* YPt2Ge (space group Pnma), (001) surface, 8.3 Å film: r²SCAN+SOC surface energy per unit area 1.39 J m⁻²
* V2MoS6 (space group C2/m): HSE06+D3(BJ) (remark: doubtful: it includes the strain energy of another functional's geometry) E_form -0.95 eV/atom
* HfPdCuGa (110) surface (space group F-43m), 4.4-Å-thick slab: DFT (PBEsol) surface energy per unit area 1.70 J m⁻²
* ordered In0.2Ga0.8As0.2Sb0.8 (100) surface (space group Imm2), 6.5-Å-thick slab: HSE06 hybrid DFT ionization potential (IP) 5.07 eV
* MgCu2SnSe4 (space group P-42m), S-for-Se substitution, 1 out of 16: r2SCAN meta-GGA substitution energy -0.24 eV
* ScGeSbSe4 (space group R3m), neutral Se vacancy (next to 3 Sc), relative to the pure elements, supercell of 28 atoms: DFT-LDA (remark: doubtful: it includes the strain energy of another functional's geometry) defect formation energy 3.89 eV
* Cs2ZnSnTe3Se (space group Cm): PET-OMat-S (machine-learned potential) K0 14 GPa
* Ni2HfGe2 (100) surface (space group I4/mmm), 5.7-Å-thick slab: r²SCAN+rVV10 calculated band-gap energy 0.00 eV
* Zr3Ag5, film, in (110) orientation,, around 7 angstroms thick, outermost silver swapped out for gold: HSE06 hybrid DFT work function φ 4.20 eV
* TiMn2O6 (10-10) surface (space group P-31m), 4.1-Å-thick slab: PBEsol+SOC (remark: not the ground state) total magnetic moment per atom 0.67 μB per atom
* Sc2FeIr5B2 (space group P4/mbm), C substituting for B, 1 in 8: r2SCAN meta-GGA DOS near EF (about ±0.4 eV) 0.273 states/eV per atom, spin polarization around the Fermi energy 0.79 %, net magnetic moment of the simulation cell (spin only) 18.3 μ_B, maximum site-projected spin moment 3.413 μ_B
* Ta3Mo8 (space group C2/m): HSE06 hybrid DFT (remark: doubtful: it includes the strain energy of another functional's geometry) E_form -0.16 eV/atom
* NbSnS3Se (space group Ima2): DFT (PBEsol) E_form -0.66 eV/atom
* Mn2CoAl2B2 (space group Cmmm), (100) surface, 4.3 Å film: r2SCAN meta-GGA DOS near EF (about ±0.2 eV) 0.379 states/eV per atom, spin polarization around the Fermi energy 14.65 %, maximum site-projected spin moment 3.264 μ_B
* CsCdBr2Cl (space group P4/mmm): r2SCAN meta-GGA ρ 4.514 g/cc, mean nearest-neighbour distance 2.928 Å, mean separation ⟨d⟩ between chlorine and its 2 closest neighbors 2.633 Å, mean separation ⟨d⟩ between bromine and its 2 closest neighbors 2.774 Å
* FePt9Ga2 (space group P4/mmm), neutral Pt vacancy (site 3 of 4), supercell size: 48 atoms: r²SCAN+rVV10 (remark: not the ground state) DOS near EF (about ±0.4 eV) 0.601 states/eV per atom, spin polarization around the Fermi energy 3.57 %, net magnetic moment of the simulation cell (spin only) 19.97 μ_B, maximum site-projected spin moment 3.637 μ_B